DFT results

r2SCAN gives Pd$_{3}$NaO$_{4}$ (space group Pm-3n, cubic) a permittivity at 633 nm (ε1) of 5.7 and a permittivity at 633 nm (ε2) of 10. r2SCAN gives IrNiYSi$_{2}$ (space group I-4m2, tetragonal) an elastic constant (C11) of 264 GPa, an elastic constant (C12) of 90.4 GPa, an elastic constant (C13) of 117 GPa, an elastic constant (C33) of 278 GPa, an elastic constant (C44) of 102 GPa and an elastic constant (C66) of 76.1 GPa.